Simulation summary

crystal, space group, method, result
Bi4Te3Se3, "R3m, #160", Boltzmann equation in r2SCAN+rVV10, "share of the lattice thermal conductivity that is tunnelling between modes at 300 K by the Boltzmann equation in r2SCAN 10.00 %; mean width of the phonons, as a share of their frequency, at 300 K by the Boltzmann equation in r2SCAN 3.40 %; mean lattice thermal conductivity at 300 K by the Boltzmann equation in r2SCAN 1.58 W/(m K)"
Zn2Al4Si5O18, Cccm, Boltzmann equation in r2SCAN, "share of the lattice thermal conductivity that is tunnelling between modes at 300 K by the Boltzmann equation in r2SCAN 21.29 %; mean width of the phonons, as a share of their frequency, at 300 K by the Boltzmann equation in r2SCAN 1.95 %"